Computed values

When oxygen incorporated interstitially at the coincidence phase boundary between (001)-oriented TiSi2 in the C54 structure and N-terminated, (111)-oriented TiN (one solute atom per 1.38 nm², matched at 7:19 surface cells, rotated by 4.2°, TiN strained by -3.1% and -3.6%, with a the shortest axis and c the longest) is calculated with r2SCAN (remark: not checked against measurements; an idealized interface, with no sites tried inside the TiN; may depend strongly on the coverage; the fracture surfaces are metastable; the host has moments that may be an artifact; the conductor would break within itself first), the free-surface segregation energy from an interstitial site in bulk TiSi2 (negative if bound) (solute on the TiSi2 fracture surface) is -4.22 eV.